## trigonal Ti2ZrCN2 [P3m1], (11-20)-oriented surface, 4.6 Å thick film
LDA results
WF: 3.4 eV